{"formula": "alpha-quartz silica", "sg": "#154", "case": "platinum substituting for silicon, total magnetic moment 1 μB for q = +1 and 2 μB for q = 0", "xc": "DD-r2SCAN", "remark": "the spin is unsure; such values missed their lab check", "relaxation energy (charge +1, from the geometry of charge 0) [eV]": 1.15, "Huang Rhys factor (charge +1, from the geometry of charge 0)": 41, "effective phonon energy (charge +1, along the +1/0 configuration coordinate) [meV]": 21, "relaxation energy (charge 0, from the geometry of charge +1) [eV]": 1.48, "Huang Rhys factor (charge 0, from the geometry of charge +1)": 43, "effective phonon energy (charge 0, along the +1/0 configuration coordinate) [meV]": 28}
{"formula": "gas-phase ion-pair formation e⁻ + SiMe3(vinyl) → SiMe2(vinyl)⁺ + CH3⁻ + e⁻", "xc": "PBE0-D3(BJ)//ωB97X-D3(BJ)", "remark": "not checked against measurements", "thermochemical threshold energy at 0 K [eV]": 9.95}
{"formula": "otherwise H-covered Ge(110)", "case": "band of the Ge-H stretch of GeH bonded to three Ge (2 modes per cell) at the reacting site before the step GeH3* → GeH* + H2(g) (at two bonded surface atoms (Ge-GeH3 and Ge-H)), 1.4 nm² cell", "xc": "r2SCAN+rVV10", "harmonic wavenumber (intensity-weighted mean) [cm-1]": 2044, "anharmonic wavenumber (Morse estimate) [cm-1]": 1963, "harmonic wavenumber with D in place of H [cm-1]": 1455}
{"formula": "low-density amorphous structure of InGaZnO4 at 4.75 grams per cubic centimetre", "case": "O atom (bonded to 4 In; 3.87 Å from the defect) at interstitial H (charge +1; as a hydroxyl; nearest metals In at 2.6 Å, In at 2.6 Å, In at 3.0 Å, Ga at 3.0 Å and Zn at 3.3 Å)", "xc": "LAK on r2SCAN geometries", "remark": "such values missed their lab check; a learned potential made the glass", "quadrupole coupling C_Q of ¹⁷O [MHz]": 1.85}
{"formula": "ferroelectric lithium niobate", "case": "cerium substituting for lithium, chemical potentials referenced to the elemental phases", "xc": "rev-vdW-DF2 with HSE06 band edges", "remark": "not checked against measurements", "formation energy with Fermi level in mid gap [eV]": -4.34, "most stable charge with Fermi level in mid gap [e]": 3}
{"formula": "diamond cubic silicon", "sg": "#227", "case": "substitutional germanium next to hydrogen in an interstitial position, charge 0, spin 1/2, about C3v symmetry, nucleus: Ge with 1 H at 1.71 Å and 3 Si at 2.36 Å, part of the defect and with the most spin", "xc": "r2SCAN on HSE06 geometries", "remark": "this charge is never the stable one; probably depends on the cell's size; the isotropic part lacks core polarization", "isotropic ⁷³Ge hyperfine coupling a [MHz]": -32.0, "axial ⁷³Ge hyperfine coupling b (A∥ = a + 2b) [MHz]": -10.3}
{"formula": "hydroxylated monoclinic HfO2(-111), with 2.3 terminal OH and 2.3 bridging OH per nm²", "case": "C atom (in C10H24MoN3; bonded to 3 H and N; one of 2 alike) of the adsorbed product of the step O-H* + Mo(NtBu)2(NMe2)2 → O-Mo(NtBu)2(NMe2)* + HNMe2, coverage 0.76 per nm²", "xc": "r2SCAN+rVV10", "remark": "the product may have lower forms", "shortest bond length C-H [Å]": 1.09, "longest bond length C-H [Å]": 1.10, "bond length C-N [Å]": 1.48, "height above the adsorbate-free surface's top heavy atom [Å]": 1.2}
{"formula": "SiH2F2* ⟶ SiHF2* + H* at the Si-terminated (011) facet of RhSi (MnP structure type, lattice constants b < a < c)", "xc": "optB88-vdW//rev-vdW-DF2", "remark": "not checked against measurements", "reaction energy (each species adsorbed separately) [eV]": -0.91}